## palladium silicide [P$\bar{6}$2m], Si-site Ca, most favorable crystallographically distinct site
r2SCAN results
Bader charge of Ca: 1.30 e
magnetic moment of Ca: 0 μB
relaxation volume: 15.3 Å³
shortest Ca-Pd distance: 2.66 Å
shortest Ca-Si distance: 3.33 Å